## vacuum-separated HfO2 (111) slab containing 5 cation planes and constructed from the nonpolar orthorhombic structure (space group Pbcn), indexed with a = 4.9 Å, b = 5.7 Å, c = 5.2 Å, 2 × (O → 2 F) per 48 Å² surface cell on each side
one-shot HSE06 on r2SCAN+rVV10 orbitals and geometries results
remark: not checked against measurements
surface energy (mean of both faces, relative to the crystal and free HF and H2O at 0 K): -0.23 J m-2
energy measured from bulk monoclinic (P21/c) and reservoirs of free HF and H2O at 0 K: -3.0 meV per cation
bulk energy difference ΔE, parent phase minus monoclinic (P21/c) phase: 65.4 meV per cation
oxygen-to-fluorine substitution energy of the bare film per O replaced by 2 F (reactant HF, byproduct H2O, negative if favorable): -2.377 eV
ΔIP vs. bare film (bulk VBM reference, mean of both surfaces): 1.33 eV